Computed values

Crystal & Space group & Method & Reflectance (450 nm) [%] & Reflectance (550 nm) [%] & Reflectance (633 nm) [%] & Reflectance (650 nm) [%] \\
\hline
hexagonal Pt₂GaSb & P6̄m2 & r²SCAN & 57 & 55 & 57 & 56 \\
monoclinic Ca₄PdAu & C2/c & r²SCAN & 56 & 69 & 70 & 71 \\
Nb5Ru6In & P2/m & r²SCAN & 60 & 59 & 57 & 57 \\
monoclinic YRh₃P₂ & C2/m & r²SCAN & 48 & 51 & 53 & 53 \\
orthorhombic Y₂Al₂GeSi & Amm2 & r²SCAN & 53 & 51 & 53 & 53 \\
tetragonal TiFeGe & I4/mmm & r²SCAN & 48 & 52 & 52 & 52 \\
La6AsSe2S3 & C2/m & r2SCAN+rVV10 & 22 & 13 & 21 & 29 \\
MgAu6Zn12 & R-3 & r²SCAN & 72 & 72 & 72 & 72 \\
tetragonal SrRhZn₃ & P4/nmm & r²SCAN & 50 & 61 & 60 & 60 \\
orthorhombic SrYZn₁₀ & Pmmm & r²SCAN & 62 & 57 & 59 & 59 \\
orthorhombic Mg₂Pd₃Au & Cmmm & r²SCAN & 54 & 56 & 62 & 63 \\
LaMgCuGe2 & I-4m2 & r²SCAN & 51 & 53 & 48 & 48 \\